{"compound": "non-crystalline InGaZnO4 formed by cooling at 270 kelvin per picosecond", "system": "Ga atom (neighbours O at 1.87, 1.88 and 1.91 Å; H at 1.52 Å; nearest metal Ga at 2.89 Å; 1.52 Å from the defect) at interstitial H (charge -1; as H on metal; nearest metals Ga at 1.5 Å, Zn at 2.5 Å, In at 2.6 Å, Zn at 2.9 Å and In at 3.3 Å)", "method": "LAK ΔSCF on r²SCAN geometries", "remark": "not checked against measurements; a learned potential made the glass; usually not the lowest form at this charge; without the cell's charged background, about 0.2 eV higher per unit of positive charge", "core-electron binding energy shift ΔCEBE of Ga 2p from the Ga mean in the defect-free film [eV]": -0.15}